{"formula": "rutile-type ferrous fluoride", "case": "-1% biaxial strain in the (001) plane", "xc": "DFT-PBEsol", "largest local magnetic moment (spin contribution) [μB]": 3.440, "lab value": "unstrained FeF2 (P42/mnm): ordered moment 4 μB (for Fe, 23 K)"}